Computed values

When an O atom (bonded to 2 In and 1 Ga; to 3 In and 1 Ga without the defect; 3.71 Å from the defect) at interstitial H (charge +1; as a hydroxyl; nearest metals Zn at 2.4 Å, In at 2.5 Å, Zn at 2.6 Å, In at 2.7 Å and Ga at 3.0 Å) in amorphous In-Ga-Zn oxide (In:Ga:Zn = 4:2:3) is calculated with DFT (r2SCAN) (remark: not checked against measurements; a learned potential made the glass; without the cell's charged background, about 0.2 eV higher per unit of positive charge; with the core hole its sign may differ), the initial-state O 1s core-level binding energy shift relative to the O average in the defect-free film is -0.08 eV and the initial-state O 1s core-level binding energy shift relative to the same atom in the defect-free structure is 0.11 eV.